DFT results

At the r²SCAN+rVV10 and r²SCAN level, ordered Mg0.25Hg0.75Te (No. 121) shows a max. longitudinal piezo coefficient e of 0.10 C/m2, a maximum d33 over all directions of 2.7 pC/N, a highest piezoelectric d constant for shear deformation of 4.8 pC/N, an abs(dh) of 0.0 pC/N, an effective g33 along the optimum direction of 17.5 mV m/N and a maximum k_t² of 0.1 %.
At the HSE06 + SOC level, electron carriers in SrBi2ZrO6 (No. 146) shows a S at carrier concentration 1e+18 cm⁻³ and T = 300 K of -586 μV K⁻¹, a S at carrier concentration 1e+19 cm⁻³ and T = 300 K of -389 μV K⁻¹, a S at carrier concentration 1e+20 cm⁻³ and T = 300 K of -200 μV K⁻¹ and a S at carrier concentration 1e+21 cm⁻³ and T = 300 K of -54 μV K⁻¹.